Calculated properties

Within r2SCAN + defect scattering theory, off-center N on the Si site in TaSi₂ [P6₂22] (remark: not checked against measurements) is found to have a Tr(Δρ0)/(3c) (c → 0) of 68.6 μΩ cm per at.%, a Δρ0,a/c in the dilute limit of 72.0 μΩ cm per at.% and a Δρ0,c per at.% in the dilute limit of 61.7 μΩ cm per at.%.